DFT results

- AlF/Al3Ta(110) (Al-terminated): detailed balance with unit sticking on rev-vdW-DF2 (remark: this method missed its lab check on binding energies) log10 k_des (s⁻¹) at 200 °C 2.3, log10 k_des (s⁻¹) at 300 °C 4.5, log10 k_des (s⁻¹) at 400 °C 6.0
- Al(CH3)ClF/Al3Ti(110) (Al-terminated): detailed balance with unit sticking on optB88-vdW//rev-vdW-DF2 (remark: the same calculation in rev-vdW-DF2 missed its lab check on binding energies) log10 k_des (s⁻¹) at 200 °C -1.2, log10 k_des (s⁻¹) at 300 °C 2.0, log10 k_des (s⁻¹) at 400 °C 4.2
- atomic Br adsorbed on Al/Sc-terminated Al3Sc(111): detailed balance with unit sticking on optB88-vdW//rev-vdW-DF2 (remark: the same calculation in rev-vdW-DF2 missed its lab check on binding energies) log10 k_des (s⁻¹) at 200 °C -23.6, log10 k_des (s⁻¹) at 300 °C -17.0, log10 k_des (s⁻¹) at 400 °C -12.5
- CH3Br adsorbed on the Si-terminated C54 TiSi2(111) surface: detailed balance with unit sticking on rev-vdW-DF2 (remark: this method missed its lab check on binding energies) log10 k_des (s⁻¹) at 200 °C 11.4, log10 k_des (s⁻¹) at 300 °C 12.0, log10 k_des (s⁻¹) at 400 °C 12.3
- CH3CH2CH3 on Si-terminated tetragonal WSi2(112): detailed balance with unit sticking on optB88-vdW//rev-vdW-DF2 (remark: the same calculation in rev-vdW-DF2 missed its lab check on binding energies) log10 k_des (s⁻¹) at 200 °C 11.2, log10 k_des (s⁻¹) at 300 °C 11.8, log10 k_des (s⁻¹) at 400 °C 12.1
- Cl atom adsorbed on the Si/Ti-terminated (0001) surface of Ti5Si3: detailed balance with unit sticking on r²SCAN+rVV10//rev-vdW-DF2 (remark: the same calculation in rev-vdW-DF2 missed its lab check on binding energies; run without spin, with rev-vdW-DF2's change with spin added; the program warned about an electronic state) log10 k_des (s⁻¹) at 200 °C -40.5, log10 k_des (s⁻¹) at 300 °C -30.9, log10 k_des (s⁻¹) at 400 °C -24.1
- O2 adsorbed on Ru(10-15): detailed balance with unit sticking on r²SCAN+rVV10//rev-vdW-DF2 (remark: the same calculation in rev-vdW-DF2 missed its lab check on binding energies; some starts fell apart, so it may be short-lived) log10 k_des (s⁻¹) at 200 °C -13.1, log10 k_des (s⁻¹) at 300 °C -8.0, log10 k_des (s⁻¹) at 400 °C -4.4
- SiCl2I2 on Si-terminated TiSi(210) (b < c < a setting): detailed balance with unit sticking on r²SCAN+rVV10//rev-vdW-DF2 (remark: the same calculation in rev-vdW-DF2 missed its lab check on binding energies; an adsorbate has partly split; some starts fell apart, so it may be short-lived) log10 k_des (s⁻¹) at 200 °C -2.9, log10 k_des (s⁻¹) at 300 °C 0.5, log10 k_des (s⁻¹) at 400 °C 2.9